First-principles data

We ran LDA+U on FeN (I4/mmm, no. 139) and found that its density of states N(E) averaged over approximately EF ± 0.4 eV is 0.459 states/eV per atom and its largest atomic spin magnetic moment is 3.839 μ_B.
When TiRuAl (Amm2, no. 38) (under uniaxial strain of +1.5% in the [001] direction) is calculated with DFT-PBEsol, the density of states N(E) averaged over approximately EF ± 0.4 eV is 1.000 states/eV per atom, the energy difference ΔE with respect to the unstrained lattice is 1.857 meV per atom and the applied uniaxial stress (σ > 0 for tension) is 2.829 GPa.
When NbRu2Al (P4/mmm) (P4/mmm order with 67% unlike pairs) is calculated with DFT-r2SCAN, the density of states N(E) averaged over approximately EF ± 0.4 eV is 0.178 states/eV per atom and the total energy with respect to the Fm-3m-ordered phase is 77.37 meV per atom.
We ran AM05 on Nb3Mo2WC2N4 (Cm, no. 8) and found that its density of states N(E) averaged over approximately EF ± 0.4 eV is 0.304 states/eV per atom.
When Mo4Cu3O12 (Im-3, no. 204) is calculated with BEEF-vdW, the density of states N(E) averaged over approximately EF ± 0.4 eV is 0.328 states/eV per atom.
When Ta6CAs5 (Amm2, no. 38) is calculated with DFT-r2SCAN, the density of states N(E) averaged over approximately EF ± 0.4 eV is 0.532 states/eV per atom.
We ran GAM on VIrGe (P-42m, no. 111) (in the unit cell of TaIrGe) and found that its density of states N(E) averaged over approximately EF ± 0.4 eV is 0.694 states/eV per atom.
When Ta3Nb4Fe (P4/mmm, no. 123) (collinear AFM, moments changing sign from one (110) plane to the next) is calculated with mBEEF, the density of states N(E) averaged over approximately EF ± 0.4 eV is 1.128 states/eV per atom and the largest atomic spin magnetic moment is 1.655 μ_B.